Computed values

rev-vdW-DF2 run on the reaction SiH3SiH2* → SiH3* + SiH2* on Ni/Si-terminated NiSi(010) (axes b < a < c) (remark: further bonds break past the saddle) finished: Si–Si separation in the transition state of the bond undergoing scission = 3.32 Å, modulus of the imaginary harmonic frequency of the transition structure on a rigid slab = 113 cm⁻¹, net Bader charge on the adsorbate in the activated complex = -0.19 e, zero-point energy correction to the forward activation energy = -0.02 eV